Q: What does r2SCAN+SOC give for Cl_S (site 4 of 4) in In3GaS4Te2 (Cm, monoclinic) (1 out of 12) (remark: doubtful: it includes the strain energy of another functional's geometry)?
A: The substitutional energy is 0.0 eV.

Task: estimate the BEEF-vdW result for Sr3PdSn3Bi2 (P-62m, hexagonal).
Answer: mean density of states in a window of roughly ±0.2 eV centred on EF 0.495 states/eV per atom

Task: estimate the PBEsol result for Re substituting for Ti in TiCu2Al (Fm-3m) (1 in 8).
Answer: mean density of states in a window of roughly ±0.4 eV centred on EF 0.553 states/eV per atom

Task: estimate the PBEsol+DMFT result for NiSe (nickel selenide) (P-3m1, trigonal).
Answer: maximum dynamically screened moment of a d shell in the paramagnetic state 0.110 μB and maximum instantaneous local moment of a d shell 1.075 μB